Calculated properties

crystal & space group & system & functional & result \\
\hline
BeZnCd$_4$Se$_6$ & Cm & at the lattice parameters of BeZnCd$_4$S$_6$ & MS0 & theoretical band gap E$_g$ 1.89 eV \\
K2Li3I5 & C2/m & +3.6% shear strain between [001] and [010] & HSE06 & theoretical band gap E$_g$ 4.90 eV \\
IrNi & Pm$\bar{3}$m & - & HSE06 & theoretical band gap E$_g$ 0.00 eV \\
ordered Sc$_{0.25}$Ga$_{0.25}$Al$_{0.5}$N & P3m1 & -1.5% strain applied along the [0001] axis & r²SCAN & cell volume per atom 11.6 Å³ per atom \\
MoRuHg & I4mm & at the lattice parameters of MoRuAu & HSE12s & average DOS within approximately ±0.2 eV of the Fermi level 0.389 states/eV per atom; average Fermi velocity 4.887 10⁵ m/s \\
Sr$_2$MgSb$_2$ & Cmc2$_1$ & - & HSE06 & largest Sb–ligand distance in the first coordination shell 3.465 Å \\
HfSSe & P$\bar{3}$m1 & - & vdW-DF3-opt2 & cell volume per atom 23.4 Å³ per atom \\
Al$_2$SSe$_2$ & Cc & - & r2SCAN+D3(BJ) & static k value 8.2 \\